DFT results

| Formula | Method | Remark | Result |
|---|---|---|---|
| the reaction H2* + F* → HF* + H* on Mo(110) | harmonic transition-state theory on rev-vdW-DF2 | this method missed its lab check on barriers; probably too high; only an estimate, as no saddle converged | log10 of the forward rate coefficient in s⁻¹ per surface site at 200 °C, for unit coverages of the reactants 5.8; log10 of the forward rate coefficient in s⁻¹ per surface site at 300 °C, for unit coverages of the reactants 7.3; log10 of the forward rate coefficient in s⁻¹ per surface site at 400 °C, for unit coverages of the reactants 8.3; log10 kb (s⁻¹ per site, unit coverages) at 300 °C 12.8 |
| Ru(C2H5)(CO)2(a) → Ru(CO)2(a) + C2H5(a) on the ruthenium (0001) surface | harmonic transition-state theory on rev-vdW-DF2 | this method missed its lab check on barriers | log10(kf/s⁻¹) at 200 °C 4.2; log10(kf/s⁻¹) at 300 °C 5.8; log10(kf/s⁻¹) at 400 °C 7.0; log10 kb (s⁻¹ per site, unit coverages) at 300 °C 6.0 |
| reaction AlH2(Cp)* → AlH2* + (Cp)* on Al/Sc-terminated Al3Sc(111) | harmonic transition-state theory on rev-vdW-DF2 | this method missed its lab check on barriers | log10(kf/s⁻¹) at 200 °C 11.5; log10(kf/s⁻¹) at 300 °C 11.8; log10(kf/s⁻¹) at 400 °C 11.9; log10 kb (s⁻¹ per site, unit coverages) at 300 °C 3.3; log10 of the reactive sticking probability at 300 °C 0.0 |
| the reaction Si(CH3)(N(C(CH3)(NCH3))(CH3))* → SiN(C(CH3)(NCH3))(CH3)* + CH3* on Cu(111) | harmonic transition-state theory on r2SCAN+rVV10//rev-vdW-DF2 | the same calculation in rev-vdW-DF2 missed its lab check on barriers | log10(kf/s⁻¹) at 200 °C -2.7; log10(kf/s⁻¹) at 300 °C -0.1; log10(kf/s⁻¹) at 400 °C 1.8; log10 kb (s⁻¹ per site, unit coverages) at 300 °C 6.6 |